DFT results

PBEsol gives Ca1 H6 N3 Rb1 (space group C2/c, no. 15) a length of lattice vector a of 7.053 angstrom, a lattice constant b of 11.61 angstrom and a cell parameter along the c axis of 6.604 angstrom.